Simulation summary

Task: estimate the harmonic transition-state theory on RPBE//rev-vdW-DF2 result for the surface reaction CCH2CHCC_ads → CCHCHCC_ads + H_ads on single-crystal Ir(100).
Answer: log10(k_f/s⁻¹) at 200 °C 4.4, log10(k_f/s⁻¹) at 300 °C 5.9, log10(k_f/s⁻¹) at 400 °C 7.0 and log10 of the reverse rate constant in s⁻¹ at 300 °C, per site at unit coverages 4.4

Q: What does harmonic transition-state theory on RPBE//rev-vdW-DF2 give for the elementary step CHCHN* → C2H2* + N* at the Co/Si-terminated (110) surface of CoSi2?
A: The log10(k_f/s⁻¹) at 200 °C is -2.2, the log10(k_f/s⁻¹) at 300 °C is 0.5, the log10(k_f/s⁻¹) at 400 °C is 2.4 and the log10 of the reverse rate constant in s⁻¹ at 300 °C, per site at unit coverages is 4.3.

Q: What does harmonic transition-state theory on optB88-vdW//rev-vdW-DF2 give for the surface reaction Ta(CH3O)5(NH2)(a) → Ta(CH3O)5(NH)(a) + H(a) on the N termination of ε-TaN(10-11) (remark: the same calculation in rev-vdW-DF2 missed its lab check on barriers)?
A: The log10(k_f/s⁻¹) at 200 °C is 1.1, the log10(k_f/s⁻¹) at 300 °C is 3.2, the log10(k_f/s⁻¹) at 400 °C is 4.6 and the log10 of the reverse rate constant in s⁻¹ at 300 °C, per site at unit coverages is -14.4.

Q: What does harmonic transition-state theory on optB88-vdW//rev-vdW-DF2 give for the dissociation step Zn(C2H5)2(ad) → Zn(C2H5)(ad) + C2H5(ad) on Mo(110) precovered with 3.6 × 10¹⁴ C2H5/cm² (lateral cell area: 1.12 nm²) (remark: the same calculation in rev-vdW-DF2 missed its lab check on clean surfaces' barriers; the layer rearranges into a higher form than its reference, and a lower one may exist; an adsorbed state may be short-lived; may be too fast, as any rise to the separated fragments isn't counted)?
A: The log10(k_f/s⁻¹) at 200 °C is 13.0, the log10(k_f/s⁻¹) at 300 °C is 13.1 and the log10(k_f/s⁻¹) at 400 °C is 13.1.

Task: estimate the harmonic transition-state theory on RPBE//rev-vdW-DF2 result for N2H4(a) → NH2NH(a) + H(a) on the Ru(0001) surface with a preadsorbed oxygen density of 5.9 atoms/nm² (lateral cell area: 1.02 nm²).
Answer: log10(k_f/s⁻¹) at 200 °C 3.5, log10(k_f/s⁻¹) at 300 °C 5.2, log10(k_f/s⁻¹) at 400 °C 6.4 and log10 of the reverse rate constant in s⁻¹ at 300 °C, per site at unit coverages 3.9

Q: What does harmonic transition-state theory on optB88-vdW//rev-vdW-DF2 give for the reaction Ti(N(CH3)2)3(Cp)* → Ti(cyclo[CCHCHCHCH])(N(CH3)2)3* + H* on Si-terminated C54-TiSi2(111) precovered with 4.4 I per nm² (lateral cell area: 1.82 nm²) (remark: the same calculation in rev-vdW-DF2 missed its lab check on clean surfaces' barriers; the layer rearranges into a higher form than its reference, and a lower one may exist; may be too fast, as any rise to the separated fragments isn't counted)?
A: The log10(k_f/s⁻¹) at 200 °C is 0.3, the log10(k_f/s⁻¹) at 300 °C is 2.1, the log10(k_f/s⁻¹) at 400 °C is 3.4 and the log10 γ (reaction probability per gas-phase collision with the surface, no blocking by the layer, 300 °C) is -9.3.

Q: What does harmonic transition-state theory on rev-vdW-DF2 give for the surface reaction HCHO_ads → CH2_ads + O_ads on single-crystal Rh(100) (remark: this method missed its lab check on barriers)?
A: The log10(k_f/s⁻¹) at 200 °C is 2.8, the log10(k_f/s⁻¹) at 300 °C is 4.7, the log10(k_f/s⁻¹) at 400 °C is 6.0, the log10 of the reverse rate constant in s⁻¹ at 300 °C, per site at unit coverages is 2.8 and the reactive sticking coefficient at 300 °C (log10) is -0.1.

Q: What does harmonic transition-state theory on rev-vdW-DF2 give for the MoBr4* → MoBr3* + Br* step on Si-terminated Mo3Si(110) at a N(CH3)2 precoverage of 3.7 nm⁻² (lateral cell area: 1.35 nm²) (remark: this method missed its lab check on clean surfaces' barriers; the layer rearranges into a higher form than its reference, and a lower one may exist; the search may have missed a lower arrangement of the layer; may be too fast, as any rise to the separated fragments isn't counted)?
A: The log10(k_f/s⁻¹) at 200 °C is 9.8, the log10(k_f/s⁻¹) at 300 °C is 10.2 and the log10(k_f/s⁻¹) at 400 °C is 10.5.